First-principles data

We ran SevenNet-0 (machine-learned potential) on Pb4Hg3S3Se4 (space group No. 160) and found that its lowest optical phonon at the zone centre (negative if imaginary) is -38.60 cm⁻¹.
We ran MACE-MPA-0 (machine-learned potential) on RePt3O6 (rhenium platinum oxide) (space group No. 65) and found that its lowest optical phonon at the zone centre (negative if imaginary) is -179.2 cm⁻¹.
When Pb3Sn2BeTe6 (lead tin beryllium telluride) (space group No. 12) is calculated with MACE-MPA-0 (machine-learned potential), the lowest optical phonon at the zone centre (negative if imaginary) is -281.0 cm⁻¹.
When Sc4CGa2 (space group No. 139) is calculated with GGA-PBEsol, the lowest optical phonon at the zone centre (negative if imaginary) is 124.0 cm⁻¹.
When CaAuHg3 intermetallic (space group No. 107) is calculated with GGA-PBEsol, the lowest optical phonon at the zone centre (negative if imaginary) is 33.72 cm⁻¹.
When As3Al2N3P2 (space group No. 8) is calculated with PET-OMat-S (machine-learned potential), the lowest optical phonon at the zone centre (negative if imaginary) is 52.81 cm⁻¹.
When Mg3Lu4Al intermetallic (space group No. 123) is calculated with SevenNet-0 (machine-learned potential), the lowest optical phonon at the zone centre (negative if imaginary) is 38.10 cm⁻¹.
When Li2UO3 (lithium uranium oxide) (space group No. 12) is calculated with GGA-PBEsol, the lowest optical phonon at the zone centre (negative if imaginary) is -41.95 cm⁻¹.
We ran PET-OMat-S (machine-learned potential) on Cd2YPt intermetallic (space group No. 63) and found that its lowest optical phonon at the zone centre (negative if imaginary) is 57.10 cm⁻¹.
When C2H3N (space group P21/c) is calculated with vdW-DF2, the lowest optical phonon at the zone centre (negative if imaginary) is 66.61 cm⁻¹.
We ran GGA-PBEsol on Mg3Cd2ZnO6 (magnesium cadmium zinc oxide) (space group No. 156) and found that its lowest optical phonon at the zone centre (negative if imaginary) is 32.78 cm⁻¹.
When ordered CdS0.25Se0.25Te0.5 (space group No. 115) is calculated with Stillinger-Weber (force field), the lowest optical phonon at the zone centre (negative if imaginary) is 55.15 cm⁻¹.
We ran rVV10 on C2N2O6S2 (space group No. 15) (pressurized to 6 GPa) and found that its lowest optical phonon at the zone centre (negative if imaginary) is 80.53 cm⁻¹.
We ran PET-MAD-S 1.6 (machine-learned potential) on Zr3GeP (space group Cmcm) (remark: doubtful: it relaxed to a cell whose proportions differ from the given one's by over 8%) and found that its lowest optical phonon at the zone centre (negative if imaginary) is 95.44 cm⁻¹.
We ran GGA-PBEsol on Rb2Se5 (rubidium selenide) (space group No. 12) and found that its lowest optical phonon at the zone centre (negative if imaginary) is 40.76 cm⁻¹.
We ran SevenNet-l3i5 (machine-learned potential) on MoCo7 intermetallic (space group No. 187) and found that its lowest optical phonon at the zone centre (negative if imaginary) is 87.04 cm⁻¹.
We ran GGA-PBEsol on SnMg2F6 (tin magnesium fluoride) (space group No. 189) (uniaxial [0001] strain of -1%) and found that its lowest optical phonon at the zone centre (negative if imaginary) is 31.34 cm⁻¹, its mean electronic relative permittivity is 2.595, its long-wavelength refractive index (mean over directions) is 1.611 and its birefringence (extraordinary less ordinary index) is 0.018.
We ran GGA-PBEsol on FeCo2Pd (space group P4/mmm) and found that its lowest optical phonon at the zone centre (negative if imaginary) is 139.1 cm⁻¹.
When Ba4AsCl5 (space group No. 71) is calculated with MACE-MPA-0 (machine-learned potential), the lowest optical phonon at the zone centre (negative if imaginary) is 40.38 cm⁻¹.
When NbMo intermetallic (space group No. 221) (uniaxial [110] strain of -3%) is calculated with AM05, the lowest optical phonon at the zone centre (negative if imaginary) is 256.5 cm⁻¹.
We ran SevenNet-l3i5 (machine-learned potential) on TaMoCo8Al2 intermetallic (space group No. 156) and found that its lowest optical phonon at the zone centre (negative if imaginary) is -48.54 cm⁻¹.
When SiH8 (space group No. 119) (pressurized to 0.5 GPa) is calculated with PET-OMAD-S+D3(BJ) (machine-learned potential), the lowest optical phonon at the zone centre (negative if imaginary) is -64.79 cm⁻¹.
When Ru4PdGa5 (space group P4/mmm) is calculated with GGA-PBEsol, the lowest optical phonon at the zone centre (negative if imaginary) is 59.73 cm⁻¹.
When Fe5Ga (space group P4/mmm) is calculated with GGA-PBEsol, the lowest optical phonon at the zone centre (negative if imaginary) is 137.5 cm⁻¹.
When CsAcS2 (cesium actinium sulfide) (space group No. 194) is calculated with GGA-PBEsol, the lowest optical phonon at the zone centre (negative if imaginary) is 29.02 cm⁻¹.
When Ba3GeTe4 (space group No. 123) is calculated with MACE-MPA-0 (machine-learned potential), the lowest optical phonon at the zone centre (negative if imaginary) is -138.1 cm⁻¹.
When FeMnWReTa4 (space group No. 25) is calculated with PET-OMat-S (machine-learned potential), the lowest optical phonon at the zone centre (negative if imaginary) is 59.88 cm⁻¹.
When PbSi6C3Ge4 (space group No. 8) is calculated with SevenNet-0 (machine-learned potential), the lowest optical phonon at the zone centre (negative if imaginary) is 22.58 cm⁻¹.
When BaSb3 (barium antimonide) (space group No. 14) is calculated with SevenNet-0 (machine-learned potential), the lowest optical phonon at the zone centre (negative if imaginary) is 15.35 cm⁻¹.
When Ti3Cu intermetallic (space group No. 221) is calculated with MACE-MPA-0 (machine-learned potential), the lowest optical phonon at the zone centre (negative if imaginary) is 128.4 cm⁻¹.
When Nb3Mo3Ni2 intermetallic (space group No. 99) is calculated with GGA-PBEsol, the lowest optical phonon at the zone centre (negative if imaginary) is 122.5 cm⁻¹.
When Sc2Ru6C (space group Fm-3m) is calculated with GGA-PBEsol, the lowest optical phonon at the zone centre (negative if imaginary) is 33.86 cm⁻¹, the reflectance at 589 nm is 59.57 %, the refractive index at 589 nm is 2.816, the extinction coefficient at 589 nm is 3.646, the refractive index at 193 nm is 1.549 and the extinction coefficient at 193 nm is 2.051.